First-principles data

Within LAK + Boltzmann transport with a constant mean free path, A15 Nb3Te (relaxed using the r2SCAN functional) (remark: the same calculation in r2SCAN missed its lab check) is found to have an ordinary Hall effect (OHE) coefficient at 295 K (weak field, negative for electrons) of -3.13 ×10⁻¹⁰ m³/C.
Within r²SCAN, an Al atom (bonded to 5 O at 1.80 to 1.91 Å; 3.9 Å into the amorphous Al2O3 from the electrode's outer plane) in a stack of amorphous Al2O3 between Ru(0001) electrodes (remark: one small model of the interface; the stack has a lower, rebuilt form) is found to have a ground-state Bader charge of Al of 2.59 e and an occupancy gain of the atom carrying the core hole (states within about ±1 eV of EF) of 0.00.
Within r²SCAN+rVV10//rev-vdW-DF2, the sublimation Al2(C6H14NO)2(Me)4(s) → Al2(C6H14NO)2(Me)4(g) (C6H14NO has SMILES CNCC(C)(C)C[O-]) (molecular crystal, space group P21/c, 2 formula units per primitive cell) (remark: the same calculation in rev-vdW-DF2 missed its lab check on differences between like compounds) is found to have a static sublimation energy without vibrational contributions of 154.0 kJ mol⁻¹ and a subl. enthalpy (298 K, ΔE_static − 2RT approximation) of 149.1 kJ mol⁻¹.
Within CCSD(T)//ωB97X-D3(BJ), the gas-phase electron-impact dissociative ionization HNiPr2 + e⁻ → H⁺ + (CH3)2CHNHC(CH3)2 + 2e⁻ (parent molecule: diisopropylamine) is found to have a thermochemical reaction threshold ΔE(0 K) of 17.43 eV.
Within r²SCAN+rVV10, wurtzite Al0.67Sc0.33N with La on 8.33% of the cation sites ((0001) film at -3% biaxial strain, one quasi-random Al28Sc16La4N48 cell) is found to have an average effective coordination number of Al of 4.0, a mean bond distance of Al to its bonded neighbours of 1.897 Å, an average effective coordination number of Sc of 4.0, a mean bond distance of Sc to its bonded neighbours of 2.072 Å, an average effective coordination number of La of 4.0 and a mean bond distance of La to its bonded neighbours of 2.316 Å.
Within harmonic transition-state theory on optB88-vdW//rev-vdW-DF2, the elementary step SiH3SiHSiH3* + * → SiH3SiH* + SiH3* on Si-terminated NiSi2(111) (remark: the same calculation in rev-vdW-DF2 missed its lab check on barriers) is found to have a log10 of the rate constant of the forward reaction in s⁻¹ at 200 °C of 5.4, a log10 of the rate constant of the forward reaction in s⁻¹ at 300 °C of 6.6, a log10 of the rate constant of the forward reaction in s⁻¹ at 400 °C of 7.3 and a log10 of the backward rate constant in site⁻¹ s⁻¹ at 300 °C and unit coverages of 4.8.
Within rev-vdW-DF2//r²SCAN+rVV10, the reaction AlH* + F* + SiH4(g) → AlH2* + SiH3F(g) at a top Al atom (originally bonded to 5 F) on α-AlF3(01-12) at its fivefold site (1.92 nm² cell) (remark: not checked against measurements; a state may be metastable) is found to have an energy change on ligand uptake of 1.04 eV.
Hg on the Ga site in InGaZnO4 [P2/m, monoclinic] (Ga and Zn ordered in rows, charge -1, atom: Zn with 5 O at 1.99 to 2.12 Å, 3.2 Å from the defect) was studied in HSE06 ΔSCF on r²SCAN geometries (remark: such values missed their lab check, which had only other elements), where its Zn 2p XPS chemical shift relative to the defect-free host equals -0.58 eV.
A Si dangling bond (backed by three Si, a centre of the Pb family) near the interface of Si4O5N2 on Si(001) (0.9 Å into the Si from interface 1, total charge 0, reaction: Si• + H2 → Si-H + H) was studied in LC-ωPBE (remark: one path at one site in one model; the released atom ends up bonded, not free; the same calculation in HSE06 missed its lab check), where its apparent activation energy relative to the separated neutral dangling bond and gas-phase H2 equals 1.29 eV, its FS energy referenced to the separated reactants, neutral dangling bond and gas-phase H2 equals 0.74 eV and its reaction energy referenced to isolated reactants, with the products fully separated equals 1.23 eV.
Antisite disorder in TiSi2 [Cmcm] (long-range order parameter 0.91, where 1 is ordered and 0 random) was studied in PBEsol, where its density equals 4.09 g/cc and its relative volume difference from the pristine crystal with the same number of sites (uncertain by 0.5 percentage points or more) equals 1.0 %.
Within r²SCAN+rVV10, a free-standing (011) slab of polar orthorhombic (Pca21) HfO2 with 8 cation layers (bulk polarization along c, pristine surfaces, named by the polarization of the unrelaxed slab) (remark: not checked against measurements; the film left that phase as it relaxed, and what it became depends on the search) is found to have an average net cation charge from Bader analysis in cation layer 7, counted from the face with positive bound charge of 2.63 e and an average net cation charge from Bader analysis in cation layer 8, counted from the face with positive bound charge of 2.61 e.
Within rev-vdW-DF2//r²SCAN+rVV10, MoCl5 adsorbed on a full inhibitor layer of pentanenitrile (bound by BuCN → C5H8N* + ½ H2; 2.7 per nm²), less one molecule per cell, on bare W(110) (1.48 nm² cell) (remark: not checked against measurements; its electronic state is in doubt) is found to have an E_ads of the molecule (negative = bound) of -4.36 eV.